aqueous Ge-Sn scission with HF as the etching species (GeF3-SnH3 cluster for GeSn), 3 additional explicit H₂O, etchant at 1 mol L⁻¹, associative reaction path; ωB97M-V/C-PCM//B3LYP-D4 (remark: this method missed its lab check); Gibbs energy of the fourth intermediate relative to the separated reactants (with the bond broken and a new group on the center, 25 °C) 177.1 kJ/mol; Gibbs free energy of the product complex relative to the separated reactants at 25 °C 17.9 kJ/mol